ordered BaTa0.5Nb0.5O3 (Fm-3m) by TPSS (remark: doubtful: it includes the strain energy of another functional's geometry) => energy of mixing from BaNbO3 and BaTaO3 in the Pm-3m structure -11.44 meV/atom